When the reaction Si-H + HCl → Si-Cl + H2 of one molecule with one Si-H bond in hydrogenated amorphous silicon carbide (SiC:H) with 42% H (modelled as Si40C44H60) (at one 1.49 Å bond picked for a low transition state, with the attacked Si bonded to 1 H and 3 C, and the leaving H to 1 Si) is calculated with PBE0-D3(BJ) on r²SCAN+rVV10 geometries (remark: the same calculation in r2SCAN+rVV10 missed its lab check on reaction energies; the glass is a bond-switching model), the ΔEr (free gas + empty glass → reacted glass + free gaseous byproduct, < 0 if favorable) is -0.84 eV.